Simulation summary

According to PBEsol, Zr₈TaW (space group P1̄, No. 2) has an E_f of 0.1 eV/atom.

According to PBEsol, Sn₆Se₂TeS₃ (space group C2, No. 5) has an E_f of -0.4 eV/atom.

According to r2SCAN, RuCu₂Ti (space group F4̄3m, No. 216) has an E_f of -0.1 eV/atom.

According to SOGGA11, Sc4InAl (space group P-6m2) has an E_f of -0.4 eV/atom.